Calculated properties

According to r²SCAN, HfO$_2$ in the tetragonal P42/nmc phase with 3.12% aluminum and 3.12% niobium substitution on the cation sublattice (σ = 0, single SQS configuration, Hf$_{30}$AlNbO$_{64}$) (remark: the same calculation in r2SCAN+rVV10 missed its lab check; the tetragonal cell has distorted in this method) has a total energy difference with respect to the polar Pca2_1 polymorph of 48.6 meV per formula unit. At the HSE06 on r²SCAN+rVV10 geometries level, wurtzite-type Al$_{0.67}$Sc$_{0.33}$N with lanthanum substituted on 16.7% of the cation sites ((0001) film, equibiaxial strain +1%, one SQS realization, cell contents Al$_{24}$Sc$_{16}$La$_8$N$_{48}$) (remark: this method missed its lab check) shows a calculated electronic band gap (counting any defect levels) of 3.20 eV. At the LDA level, antipolar Hf$_{0.5}$Zr$_{0.5}$O$_2$ (orthorhombic, Pbca, No. 61) with site occupancies of 12.5% Nb (cation) and 6.25% N (anion) (σ = 0, single SQS configuration, Hf$_{14}$Zr$_{14}$Nb$_4$O$_{60}$N$_4$) (remark: not checked against measurements) shows a pseudocubic short-axis length of 4.949 Å, a length of the middle pseudocubic axis of 5.009 Å and a longest pseudocubic lattice parameter of 5.180 Å. At the HSE06 on r²SCAN+rVV10 geometries level, wurtzite-structure GaN with 18.8% cation-site occupancy by hafnium and 6.25% charge-compensating metal-site vacancies (zero stress, one Ga$_{36}$Hf$_9$N$_{48}$ SQS supercell, coherent switching path through the planar layered-hexagonal structure) (remark: not checked against measurements) shows a barrier height for polarization switching of 239.7 meV per formula unit. At the PBE0-D3(BJ) level, the gas-phase reaction CoHCl → Co + HCl (remark: not checked against measurements) shows an enthalpy of activation at 298 K (one step) of 202.2 kJ mol⁻¹ and an entropy of activation at 298 K and 1 bar (one step) of 11 J/(mol K). At the r²SCAN+rVV10 level, the reaction Hf(NMe2)4 → C8H23HfN4* + H* (by C-H scission; Hf(NMe2)4 = tetrakis(dimethylamido)hafnium) at a full inhibitor layer of ethanethiol (bound by EtSH → C2H5S* + ½ H2; 6.3 per nm²), less one molecule per cell, on Ru(0001) (clean surface) (1.57 nm² supercell) (remark: not checked against measurements) shows a transition-state level, with the zero of energy at the separated reactants of 1.05 eV, a reaction barrier from the adsorbed state of 1.71 eV and a ΔE$_{TS}$, inhibited minus uninhibited surface, each at its best site of 4.63 eV. According to HSE06, Ni in an interstitial position in zinc-blende AlAs (uncharged) has a Ni–As interatomic distance (3 closest As neighbours) of 2.38 Å and a Ni–Al interatomic distance (3 closest Al neighbours) of 2.44 Å. According to ωB97X-D3(BJ), the product complex of the gas-phase protolysis MoCp(CO)2(NO) + N2H4 → Mo(NH2NH)(CO)2(NO) + CpH (singlet) has an entropy with respect to the infinitely separated reactants (298 K, 1 bar) of -178.7 J/(mol K) and a q$_{Hirshfeld}$ (first reactant fragment) of 0.09 e. According to rev-vdW-DF2//r²SCAN+rVV10, HfCl$_4$ on GaN(0001) with Cl:top-Ga = 3:4 (adsorbed as the whole molecule, 0.95 per square nanometre) (remark: not checked against measurements; the slab has an unscreened polarization field; a bond of the surface opens) has a ΔE$_{ads}$ (negative means binding) of -0.17 eV. At the rev-vdW-DF2 level, the reaction Al(acac)(CH3)2* → Al(CH3)2* + acac* on Mo(321) (acac: acetylacetonate) (remark: this method puts whole depositions too far uphill) shows a Δ$_r$E for separately adsorbed species of -0.03 eV. According to r²SCAN-D4//ωB97X-D3(BJ), the gas-phase dissociative electron attachment e⁻ + MoCp2(OMe)2 → MoCp2(OMe) + OCH3⁻ (remark: not checked against measurements) has a 0 K thermochemical limit for the reaction of 0.97 eV. According to rev-vdW-DF2, a bilayer of α-In2Se3 (fourfold side up) on α-In2Se3 (fourfold side down) midway between AbBcA BaCcB and AbBcA CbAaC stacking (stacking written from the bottom layer up, anion sites capitalized, field D/ε0 applied normal to the layers, positive toward the top, no relaxation in the field) (remark: not checked against measurements) has an energy relative to AbBcA BaCcB stacking at 2 V/nm of 24.27 meV per unit cell. According to ωB97M-V/C-PCM//B3LYP-D4, the aqueous cleavage of the Ge-Ge bond of Ge(GeH3)3-GeH3 (a cluster model of germanium) by OH⁻ (3 further explicit waters, etchant at 1 mol/L, direct path with no adduct) (remark: this method missed its lab check; the change with temperature is unreliable; ωB97M-V's barriers for Ge and SiGe are far above those from measured etch rates) has a log10 of the Eyring rate constant per bond (s⁻¹) at 80 °C and 1 M etchant of -5.7. At the ωB97M-V//r²SCAN+rVV10 level, the reaction PH3(g) + H* → PH2* + H2(g) (exchange with a surface group; the two bonds swap partners) at a surface Si atom on (110) face of silicon capped with hydrogen atoms (1.25 nm² surface cell) (remark: not checked against measurements) shows a ΔE$_{ads}$ before reaction (negative if bound) of -0.17 eV, a reaction energy after desorption of the gaseous product, relative to the separated reactants of -0.11 eV, a reaction energy from separated reactants to adsorbed products, before desorption of -0.15 eV and a desorption energy E$_{des}$ (gaseous product) of 0.04 eV. According to r²SCAN+rVV10, HBr-modified wurtzite ZnO(10-10) (6.0 molecules/nm² adsorbed on the clean surface) (1.34 nm² surface cell) (remark: a rebuilt layer, which a real surface needn't reach; from a provisional projection) has an arithmetic mean of the Br-Zn ICOHP over added Br atoms bonded to 1 Zn of -2.20 eV and a mean ICOBI per Br–Zn bond, added Br with 1 Zn neighbours of 0.37. At the ωB97X-D3(BJ) level, the transition state of the gas-phase reaction Hf(CH3O)(MeCp)2(CH3) + B(OH)(OSiH3)2 → Hf(OB(OSiH3)2)(CH3O)(MeCp)(CH3) + MeCpH (singlet path; second reactant: a molecular model of boron's hydroxyl; surface modeled: silica; MeCpH: 1-methylcyclopentadiene) shows a length of the forming H–C bond of 1.36 Å and a Mayer bond order of the incipient H···C bond of 0.53. At the transition-state theory on rev-vdW-DF2//r²SCAN+rVV10 level, the reaction N-H* + N-AlMe(OiPr)* → (N)2Al(OiPr)* + CH4 (later ligand exchange; following N-H* + AlMe2(OiPr) → N-AlMe(OiPr)* + CH4; the grafted Al is bonded to one N and one NH2 of the surface) on AlN(10-10) with full NH$_2$ coverage of the surface Al sites and full H coverage of the surface N sites (one per site) (0.93 nm² surface cell) (remark: r2SCAN+rVV10 missed its lab check on barriers; may be largely strain) shows a log10 of the rate constant in s⁻¹ at 100 °C of -6.5, a log10 of the rate constant in s⁻¹ at 200 °C of -2.5, a log10 of the rate constant in s⁻¹ at 300 °C of 0.2 and a log10 of the rate constant in s⁻¹ at 400 °C of 2.1. According to LAK on r²SCAN geometries, an O atom (bonded to 2 Ga and 1 Zn; 3.97 Å from the defect) at an O vacancy holding one H (charge -1; as H on metal; the missing O was bonded to 1 In and 3 Ga; nearest metals Ga at 2.0 Å, Ga at 2.2 Å, Ga at 2.5 Å, In at 2.5 Å and In at 2.9 Å) in amorphous form of InGaZnO$_4$ (remark: such values missed their lab check; a learned potential made the glass; metals trap two of the electrons, and in HSE06 such forms are almost never as stable as charge +1) has a NQCC C_Q for ¹⁷O of 4.42 MHz. At the PBE0-D3(BJ)//ωB97X-D3(BJ) level, gaseous Mo(NtBu)2Cl (name: bis(tert-butylimido)chloromolybdenum) (remark: not checked against measurements) shows a vertical ionization energy of 7.74 eV, an AIE of 7.23 eV, an electron affinity (vertical) of 1.31 eV, an electron affinity E(optimized neutral) − E(optimized anion) of 1.48 eV and an E(neutral) − E(anion) at the anion's equilibrium geometry of 1.50 eV. At the HSE06-D3(BJ)//r²SCAN+rVV10 level, pinacolborane adsorbed on amorphous SiO2 with 4.1 OH per nm² (1.45 nm² cell) (remark: not checked against measurements; one patch of a glass that a learned potential made; the slab has a lower form) shows a molecular adsorption energy, E(surface + molecule) − E(surface) − E(molecule) of -1.07 eV. According to r²SCAN+rVV10, the reaction O-H* + HfCp2Me2 → O-Hf(C5H5)2Me* + CH4 (HfCp2Me2 = bis(cyclopentadienyl)dimethylhafnium) at a full inhibitor layer of acetylacetone (enol) (bound by Hacac + OH* → C5H7O2* + H2O; 3.3 per nm²), less one molecule per cell, on amorphous HfO$_2$ film surface with an areal OH density of 6.7/nm² (1.19 nm² supercell) (remark: not checked against measurements; a higher saddle may lie on the way; a spectator ligand has slipped on or left its metal; an unconfirmed saddle; one patch of a glass that a learned potential made) has a transition-state level, with the zero of energy at the separated reactants of 1.84 eV, a reaction barrier from the adsorbed state of 2.46 eV and a ΔE$_{TS}$, inhibited minus uninhibited surface, each at its best site of 2.27 eV. According to LAK on r²SCAN geometries, an O atom (bonded to 1 In and 2 Ga; to 2 In and 2 Ga without the defect; 2.44 Å from the defect) at an O vacancy holding two H (charge +2; as one H on metal and a hydroxyl; the missing O was bonded to 1 In and 3 Ga; nearest metals Ga at 1.9 Å, Ga at 2.2 Å, Ga at 2.3 Å, In at 2.5 Å and Ga at 3.6 Å) in amorphous In-Ga oxide (In:Ga = 1:5) (remark: such values missed their lab check; a learned potential made the glass) has a NQCC C_Q for ¹⁷O of 3.08 MHz. According to ωB97X-D3(BJ), gaseous NH⁺ (doublet, cation of: imidogen) (remark: a ground state's spin is unsure) has a zero-point energy of 0.185 eV and a harmonic frequency of 2988 cm-1. At the HSE06 on r²SCAN+rVV10 geometries level, wurtzite GaN with Y on 16.7% of the cation sites ((0001) film at -1% biaxial strain, one quasi-random Ga40Y8N48 cell, uniform polarization reversal through the layered hexagonal structure) shows a calculated electronic band gap (at the transition state) of 2.97 eV.